Simulation summary

compound	symmetry	case	theory	remark	result
bare RuAl(110)	-	surface Ru atom (bonded to 6 Al and 4 Ru, and to Al of the adsorbate; level with the adsorbate-free surface's top heavy atom) beside reacted AlMe2(OiPr) (split into C4H10AlO (on Al and Ru) and CH3 (on Ru)), coverage 1.00 per nm²	RPBE ΔSCF on r²SCAN+rVV10 geometries	its lab check passed, but had no case like this; other products may be lower	core-level Ru 3d5/2 binding-energy shift (relative to the substrate's own line) -0.12 eV
AlB2 (aluminum diboride)	P6/mmm	r2SCAN structure	HSE06	-	ballistic conductance per area (across the (0001) plane) 0.998 ×10¹⁵ S/m²; ballistic conductance per area (across the (10-10) plane) 0.752 ×10¹⁵ S/m²; ballistic conductance per area (across the (11-20) plane) 0.714 ×10¹⁵ S/m²; ballistic conductance per area (across the (10-11) plane) 0.817 ×10¹⁵ S/m²
dissociation step Al(N(CH3)2)3Cl(ad) → Al(N(CH3)2)3(ad) + Cl(ad) on the Al/Ir-terminated IrAl(110) slab	-	-	RPBE//rev-vdW-DF2	-	activation barrier from the adsorbed reactant 0.91 eV
atomic H adsorbed on GaAs(100)-(2×2), ending in As dimers with one H each	-	coverage 0.78 per nm², reacted: H2 (with H from the surface, unbound)	ωB97M-V//r²SCAN+rVV10	not checked against measurements; other products may be lower	reactive adsorption energy from the gas (negative if exothermic) -1.51 eV